Computed values

## Si: the Si(001) surface with 1 Ga and 3 H added, structure 367895
PBEsol results
energy change from the start: 0.17 eV